Calculated properties

According to PBEsol ΔSCF on r²SCAN+rVV10 geometries, a surface Ge atom (bonded to 3 Ge, and to F of the adsorbate; 0.6 Å below the adsorbate-free surface's top heavy atom) beside reacted XeF2 (split into Xe (with no bond to the surface) and 2 × F (on Ge)) on bare Ge(100) slab with p(2×2) dimer buckling (coverage 0.78 per nm²) (remark: its lab check passed, but had no case like this; a 3p hole stands in for the 3d one; other products may be lower) has a Ge 3d5/2 core-electron binding energy (CEBE) from the adsorbate-free substrate's vacuum level on a scale anchored to one measured line of 34.44 eV and a Ge 3d5/2 binding energy shift relative to the substrate peak of 0.62 eV.